First-principles data

unsupported c-HfO2(111) film (P-43m, 2 cation layers), nothing adsorbed on either face by HSE06 on r²SCAN+rVV10 geometries (remark: not checked against measurements) -> energy of the crystal that it was cut from relative to the bulk monoclinic (P21/c) phase 183.9 meV per cation
a free-standing (011) film of 8 cation layers cut from polar orthorhombic (Pca21) Hf0.5Zr0.5O2, polar axis c, Hf and Zr in alternate planes, with 2 × (OH⁻ added on the positive face and H⁺ added on the negative face) per 37 Å² cell by LDA on r²SCAN+rVV10 geometries (remark: not checked against measurements) -> energy of the crystal that it was cut from relative to the bulk monoclinic (P21/c) phase 43.3 meV per cation
slab model of the antipolar orthorhombic Pbca ZrO2 (100) surface (free-standing, 3 cation layers), hkl relative to a 10.1 Å × 5.3 Å × 5.1 Å cell, unpassivated by one-shot HSE06 on r²SCAN+rVV10 orbitals and geometries (remark: not checked against measurements) -> energy of the crystal that it was cut from relative to the bulk monoclinic (P21/c) phase 54.5 meV per cation